Calculated properties

We ran r²SCAN on Ag2CdSnS4 [I-4] and found that its electronic permittivity by r2SCAN is 6.85.

We ran r²SCAN on BeZnSi₂As₄ [P-42c] and found that its electronic permittivity by r2SCAN is 10.44.

When In2TeSe4 [I4/m] is calculated with r²SCAN, the electronic permittivity by r2SCAN is 9.05.

When OsSi₂P₄ [Cm] is calculated with r²SCAN, the electronic permittivity by r2SCAN is 13.86.